Ba1 O6 Sr1 Ti1 Zr1 [I-4] | MACE-MPA-0+D3(BJ) (machine-learned potential) (remark: doubtful: the cell and its end members may not have kept one structure) | BaSrZr2O6–BaSrTi2O6 mixing energy (I-42m endmembers as reference): 8.995 meV atom⁻¹